otherwise H-covered Si(110), reaction C2H4(g) → C2H4* (addition to dangling bonds; one C atom bonds to each site) at two top atoms that face each other across a trough (bare Ge and bare Ge), 1.25 nm² cell / transition-state theory on r2SCAN+rVV10 (remark: this method missed its lab check on barriers) / log10(k/s⁻¹) from the adsorbed state at 800 °C: 12.0 / log10(k/s⁻¹) from the adsorbed state at 1000 °C: 12.2
a shorted capacitor of tetragonal (P4mm) PbZr0.5Ti0.5O3 (001) between Ir-ended IrAl(001) electrodes, 16 cation planes thick, ending in (Zr,Ti)O2 below and PbO above, ordered alloy, CsCl-type IrAl strained to fit the film, abrupt single-domain model, polarized toward the top interface / PBEsol on r2SCAN+rVV10 geometries (remark: not checked against measurements; the electrode is strained by up to 5.7%; sensitive to the k-mesh) / electric field across the film thickness (negative when opposing the polarisation): -0.2 MV/cm
amorphous SiO2 with 1.4 free OH per nm², recoil ejection of Si(OH) from the surface, kick along the outward normal to the group Si(OH) as a whole, which has 3 Si-O bonds to the surface and whose Si lies 1.05 Å below the highest atom, 1.45 nm² cell at 0 K / HSE06 on r2SCAN geometries (remark: not checked against measurements; a learned potential made the glass) / frozen-fragment dissociation energy for loss of neutral Si(OH): 14.97 eV
adsorbate-free W(110), band of the C-C stretch of CH3 bonded to C (mixed with the wag of CH2 bonded to C and Ru; rock of CH2 bonded to C and Ru; the higher in wavenumber of 2 such; one mode per cell) at the reacting site after the step Ru(dmbd)(CO)3 → Ru(dmbd)(CO)2* + CO* (dmbd = 2,3-dimethylbutadiene), 1.1 nm² cell / rev-vdW-DF2 (remark: such values missed their lab check in r2SCAN+rVV10; the product may have lower forms) / harmonic vibrational frequency: 883 1/cm
tetragonal CuAl₂ in I4/mcm, tetragonal, freestanding 1.12-nm-thick (101)-oriented thin film, 18 atomic layers, both faces Al-terminated and cut 0.34 Å above the next Cu layer, with 4.3 H atoms/nm² adsorbed in an ordered layer on the top face, 300 K, current along [1-1-1], by projection on atomic spheres / DFT (r2SCAN) / proportion of the total ballistic conductance G_bal in atomic plane 12 from the top (a plane of aluminum): 3.9 % / proportion of the total ballistic conductance G_bal in atomic plane 13 from the top (a plane of aluminum): 3.2 % / proportion of the total ballistic conductance G_bal in atomic plane 14 from the top (a plane of copper): 9.5 % / proportion of the total ballistic conductance G_bal in atomic plane 15 from the top (a plane of aluminum): 3.5 % / proportion of the total ballistic conductance G_bal in atomic plane 16 from the top (a plane of aluminum): 4.1 % / proportion of the total ballistic conductance G_bal in atomic plane 17 from the top (a plane of copper): 8.9 %
reaction Rh(CH2CHCHCH2)(Cp)* + O* → Rh(CH2CHCCH2)(Cp)* + OH* on Rh(111) / harmonic transition-state theory on RPBE//rev-vdW-DF2 (remark: an adsorbate's ring lies on the surface, and has nearly left its metal) / log10(kf/s⁻¹) at 200 °C, per site at unit coverages: -4.8 / log10(kf/s⁻¹) at 300 °C, per site at unit coverages: -1.8 / log10(kf/s⁻¹) at 400 °C, per site at unit coverages: 0.3
SiH₃CH₃* dissociation to SiH₂CH₃* and H* on the Co/Si-terminated CoSi(100) surface at a preadsorbed PF₃ coverage of 4.3 nm⁻², 1.17 nm² cell / harmonic transition-state theory on rev-vdW-DF2 (remark: this method missed its lab check on clean surfaces' barriers) / log10 of the forward rate coefficient in s⁻¹ at 200 °C: 11.1 / log10 of the forward rate coefficient in s⁻¹ at 300 °C: 11.4 / log10 of the forward rate coefficient in s⁻¹ at 400 °C: 11.6 / log10(k_rev/s⁻¹) at 300 °C, per site at unit coverages: 12.4 / log10(reaction probability per collision from the gas) at 300 °C, site blocking by the layer ignored: 0.0
alpha-Al2O3 in R-3c, Hf on Al's site next to interstitial O, charge +2, spin 1/2, about C1 symmetry, nucleus: O with 4 Al at 1.87 to 2.03 Å, 3.55 Å from the atom with the most spin / hybrid DFT (HSE06) / smallest-magnitude principal value of the ¹⁷O hyperfine tensor: -1.10 MHz / intermediate-magnitude principal value of the ¹⁷O hyperfine tensor: -1.14 MHz / ¹⁷O principal hyperfine coupling constant (largest in magnitude): -10.1 MHz / core-polarization contribution to the ¹⁷O isotropic hyperfine coupling constant: 2.29 MHz
*CH₃CH₂I → *C₂H₅ + *I on N(CH₃)₂*-precovered Mo(110), 4.5 N(CH₃)₂* nm⁻², 1.12 nm² cell / rev-vdW-DF2 (remark: the layer rearranges into a higher form than its reference, and a lower one may exist; the barrier may be too low, as DFT didn't follow the whole path) / C–I distance in the transition state, breaking bond: 2.73 Å / imaginary frequency of the transition state (magnitude, rigid slab): 133 1/cm / net charge on the adsorbate at the saddle point (Bader partitioning): -0.41 e / zero-point vibrational energy correction to the forward reaction barrier: -0.07 eV
reaction Si3H8* → SiH3SiH2* + SiH3* on Si-terminated IrSi(011) (axes b < a < c) precovered with 5.1 F per nm², 1.57 nm² cell / RPBE//rev-vdW-DF2 (remark: a bond is so stretched that an adsorbate may be little more than its pieces; the surface itself rearranges; only an estimate, as no saddle converged; further bonds break past the saddle) / reverse reaction barrier with respect to separately adsorbed products: 2.68 eV
bare Pt(111) substrate, ordered monolayer of the carboxylic acid C11H5F17O2 (R-COOH → RCOO* + ½ H2, R = 1H,1H,2H,2H-perfluorodecyl), 3 molecules per nm², 1 per cell / optB88-vdW on rev-vdW-DF2 geometries (remark: not checked against measurements; noisy by about 0.05 eV) / work function Φ of the uncoated substrate: 5.99 eV
C in Fd-3m, N on C's site next to a vacancy of C, charge +1, C3v symmetry / PBEsol at r2SCAN's lattice / average distance between the defect N atom and 3 neighboring C atoms: 1.479 Å
the aqueous conversion of [Co(C3H4N2)3(H2O)3]²⁺ (octahedral, quartet, ligand bound by 3 ring N, protonated at ring N ×3) to [Co(C3H4N2)3(H2O)3]²⁺ (octahedral, doublet, ligand bound by 3 ring N, protonated at ring N ×3), ligand, in any protonation state: imidazole / LC-ωPBE-D3(BJ)/SMD//B3LYP-D4 with no outer waters (remark: not checked against measurements) / standard Gibbs free energy change at 25 °C: 17.7 kJ mol⁻¹
gaseous SeMe(OSiMe3), name: methyl(trimethylsiloxo)selenium / binary-encounter-Bethe (BEB) theory on Hartree-Fock orbitals with an ωB97M-V threshold (remark: not checked against measurements) / E(σ_max) for electron-impact ionization: 72 eV
clean AlN(10-10), recoil ejection of Al from the surface, kick 25° from the outward normal at a random open azimuth to the Al atom, which has 3 Al-N bonds to the surface and lies 0.21 Å below the highest atom, 0.93 nm² cell at 0 K / PBEsol on r2SCAN geometries (remark: not checked against measurements) / energy to remove a neutral Al atom to infinity without relaxation: 11.94 eV
a-In-Zn-O (cation ratio In:Zn = 2:1), In atom (bonded to 6 O; 3.31 Å from the defect) at an O vacancy (charge 0; the missing O was bonded to 1 In and 3 Zn; nearest metals Zn at 1.9 Å, In at 2.2 Å, Zn at 2.3 Å, Zn at 2.3 Å and In at 3.3 Å) / HSE06 on r2SCAN geometries (remark: such values missed their lab check, which had only other elements; a learned potential made the glass; includes a lasting rearrangement of the glass) / ¹¹⁵In quadrupole coupling C_Q (eQV_zz/h): 185 MHz
MgAl2O4 spinel in Fd-3m, Pt on Mg's site / r2SCAN with HSE06 band edges / most positive stable charge state: 3 e / lower end of the stable charge-state range: -2 e
hexagonal SiC in P6₃mc, hexagonal, substitutional Mo on the Si site at the C core of the basal 90° Shockley partial dislocation, 4H polytype, Burgers vector 1/3⟨1-100⟩, line along ⟨11-20⟩, glide plane (0001), core structure: glide set, with the single-period reconstruction, one defect per 12.3 Å of line / DFT (r2SCAN) (remark: this method missed its lab check in Si; the clean core has a lower form, which was corrected for) / defect–dislocation interaction energy at defect charge q = 0, with attraction counted as positive: 2.12 eV / defect–dislocation interaction energy at defect charge q = +2, with attraction counted as positive: 1.61 eV / defect–dislocation interaction energy at defect charge q = +1, with attraction counted as positive: 1.72 eV
the gas-phase protolysis Ru(CH3)Cp(CO)2 + CH3CH2OH → Ru(CH3CH2O)Cp(CO)2 + CH4 / ωB97X-D3(BJ) / Δ‡S at 298 K and 1 bar (singlet PES, referenced to separated reactants): -166.6 J/(mol K) / ZPE correction to the singlet barrier height measured from the isolated reactants: -11.8 kJ mol⁻¹
Si4O5N2 on Si(001), O atom (bonded to 2 Si at 1.61 to 1.68 Å with an angle of 119°; 3.2 Å from the defect's centre; 0.6 Å into the Si from the interface) at a Si dangling bond (backed by three Si, a model of the Pb1 centre) with P in place of the Si (charge 0; 0.9 Å into the Si from the interface) in a stack / hybrid DFT (HSE06) (remark: one small model of the interface) / ground-state IAO charge of O: -0.89 e
hexagonal NbSi₂ in P6₂22, hexagonal, Na(Nb), rich limits set by the pure elements or spontaneous vacancies, ignoring other compounds / PBEsol on r2SCAN geometries (remark: not checked against measurements) / solution energy of Na under Nb-rich conditions, relative to bulk Na: 4.17 eV / solution energy of Na under Si-rich conditions, relative to bulk Na: 2.19 eV
tetragonal Nb₄N₃ in I4/mmm, tetragonal, gold impurity atoms dissolved, rich limits set by the pure elements or spontaneous vacancies, ignoring other compounds / PBEsol on r2SCAN geometries (remark: the same calculation in r2SCAN missed its lab check; this route is in doubt) / activation energy for Nb-vacancy-mediated diffusion at equilibrium under Nb-rich conditions, referenced to the most stable site: 5.27 eV / activation energy for Nb-vacancy-mediated diffusion at equilibrium under N-rich conditions, referenced to the most stable site: 3.24 eV
clean InP(110) surface, F atom (bonded to 2 In of the surface; one of 2 alike) of reacted ClF3 (split into Cl (on In and P), 2 × F (on In) and F (on P)), coverage 0.68 per nm² / HSE06 ΔSCF on r2SCAN+rVV10 geometries (remark: its lab check passed, but had no case like this; other products may be lower) / F 1s binding energy (referenced to the vacuum level of the adsorbate-free surface, calibrated to one measured line): 688.86 eV
adsorbate-free Ir(111), band of the Si-Cl stretch of Cl bonded to Ir and Si (mixed with the symmetric Ir-Si stretch of SiH bonded to Cl and two Ir; the higher in wavenumber of 2 such; one mode per cell) at the reacting site before the step SiH2Cl* → SiH2* + Cl* (earlier: SiH2Cl2 dissociates at its bond to Cl), 1.0 nm² cell / r2SCAN+rVV10 (remark: such values missed their lab check in r2SCAN+rVV10; one H had left the Si atom beforehand, which the equation doesn't show) / harmonic vibrational frequency: 466 1/cm / harmonic frequency with H replaced by D: 460 1/cm
initially bare TiN(100), then modified (added O: 8.4 per nm²), recoil ejection of N from the surface, kick along the outward normal to the N atom, which has 3 N-Ti bonds to the surface and lies 2.26 Å below the highest atom, 0.71 nm² cell at 0 K, one trajectory after a recoil of 10.14 eV / r2SCAN molecular dynamics / restoring force on the nitrogen atom at t = 93.38 fs: -0.66 eV/Å / restoring force on the nitrogen atom at t = 118.64 fs: -0.32 eV/Å / restoring force on the nitrogen atom at t = 138.29 fs: -0.06 eV/Å / restoring force on the nitrogen atom at t = 157.94 fs: 0.02 eV/Å
adsorbate-free Ta(110), reaction C5H5* → C5H4* + H* (ligand's decomposition on a metal; following CpH → C5H5* + H), 1.23 nm² cell / r2SCAN+rVV10 / forward reaction barrier, Ea,fwd: 0.76 eV / reverse barrier: 1.39 eV
diffusion of the Al self-interstitial along the coincidence interface of RuAl(110) with Si-terminated 3C-SiC(111), matched at 13:20 surface cells, rotated by 16.1°, SiC strained by 0.8% and -1.3% / RPBE (remark: the same calculation in r2SCAN missed its lab check; an idealized interface; the defect's lowest form includes an antisite, and might come apart; a path might leave an antisite behind) / barrier height for diffusive migration along [001]: 2.38 eV / barrier height for diffusive migration along [1-10]: 2.38 eV / lowest-direction migration energy relative to bulk: 2.00 eV / migration barrier in the easiest direction minus the bulk's, plus the segregation energy: -1.22 eV
CpTa(CO)4 + HCOOH gas-phase protolysis to Ta(HCOO)(CO)₄ + CpH / ωB97X-D3(BJ) / ΔS_rxn at 298 K and 1 bar: 2.1 J/(mol K) / change in zero-point energy on reaction: -4.3 kJ mol⁻¹
V_Si near the interface of coherently strained Si on Si₀.₇₅Ge₀.₂₅(001), 7.4 Å into the Si from interface 1, at a site bonded to 4 Si / TASK (remark: one site in one model; the same calculation in HSE06 missed its lab check) / energy of the 0/-1 transition level relative to the valence-band edge of Si₀.₇₅Ge₀.₂₅: 0.44 eV / energy of the -1/-2 transition level relative to the valence-band edge of Si₀.₇₅Ge₀.₂₅: 0.60 eV
bare amorphous InGaZnO4, etch step (*Br)(*O)2ZnBr → the surface without it + ZnBr2(g) (ZnBr2 leaving; once the site has reacted with 2 HBr), at the Zn that starts bonded to O at 1.92, O at 2.03, Br at 2.33 and Br at 2.63 Å, whose 1.92 Å bond breaks, whose 2.03 Å bond breaks, 1.16 nm² cell / r2SCAN+rVV10 (remark: not checked against measurements; it's only for a move to another site; one patch of a glass that a learned potential made; other bonds change too) / reaction energy with the products still on the surface, before desorption: 0.61 eV
H₃PO₄-mediated hydrolytic Ge–Ge scission of GeH(GeH₃)₂-GeH₃, a cluster model for germanium, in water, 3 further explicit waters, etchant at 1 mol/L, direct path with no adduct / PBE0-D3(BJ)/SMD//B3LYP-D4 (remark: this method missed its lab check; the change with temperature is unreliable; rough, as its top isn't a saddle; ωB97M-V's barriers for Ge and SiGe are far above those from measured etch rates) / log10 of the pseudo-first-order Eyring rate constant per bond in s⁻¹ at 80 °C and 1 mol/L etchant: -16.3 / log10 of the pseudo-first-order Eyring rate constant per bond in s⁻¹ at 160 °C and 1 mol/L etchant: -12.6
Mg-Ti co-doped wurtzite AlN with 16.7% Mg and 16.7% Ti on the cation sites, (0001) film at -2% biaxial strain, one quasi-random Al32Mg8Ti8N48 cell, lowest unconstrained path found for polarization reversal in 48 formula units / HSE06 on r2SCAN+rVV10 geometries (remark: not checked against measurements) / ferroelectric switching barrier: 76.6 meV per formula unit